## hexagonal RuNbB (P$\bar{6}$2m), +1.5% [11$\bar{2}$0] uniaxial strain
DFT-PBE results
unit-cell parameter a: 6.321 Å
lattice parameter c: 3.203 Å
mass density: 9.132 g/cm^3
average nearest-neighbor distance ⟨d$_{NN}$⟩: 2.361 Å
d$_{min}$(Ru–first shell): 2.225 Å
longest Ru bond length in the first coordination shell: 2.798 Å

## ordered Bi$_2$S$_{0.5}$Se$_{2.5}$, two-dimensional (2D) nanosheet
DFT-PBEsol results
unit-cell parameter a: 4.087 Å
b: 7.077 Å
average nearest-neighbor distance ⟨d$_{NN}$⟩: 2.869 Å
vertical height h between the lowest and highest atoms: 6.967 Å

## CaCu5-type Co$_5$La (P6/mmm), -0.5% [1$\bar{1}$00] uniaxial strain
DFT-PBEsol results
unit-cell parameter a: 4.912 Å
lattice parameter c: 3.930 Å
mass density: 8.736 g/cm^3
average nearest-neighbor distance ⟨d$_{NN}$⟩: 2.491 Å
d$_{min}$(Co–first shell): 2.416 Å
longest Co bond length in the first coordination shell: 2.470 Å
measured: unstrained Co5La (CaCu5 type, P6/mmm): a = 5.105, c = 3.996 Å, density 8 g/cm³

## monoclinic GaIn$_2$PAs$_2$ (Cm), +0.5% [001] uniaxial strain
DFT-PBEsol results
unit-cell parameter a: 18.05 Å
b: 4.154 Å
lattice parameter c: 8.357 Å
mass density: 5.233 g/cm^3
average nearest-neighbor distance ⟨d$_{NN}$⟩: 2.481 Å
d$_{min}$(As–first shell): 2.468 Å